Calculated properties

Within PET-OMat-S+D3(BJ) (machine-learned potential), InGaAlP3 in Cm, #8 is found to have a bulk modulus B_0 of 77 GPa.
D023 HfAl3 (+3% equibiaxial strain in (110)) was studied in PBE, where its density of electronic states g(E) within roughly 0.2 eV on either side of the Fermi level equals 0.279 states/eV per atom, its energy relative to the unstrained structure equals 22.99 meV per atom and its mean in-plane stress σ_∥ (positive = tensile) equals 6.678 GPa.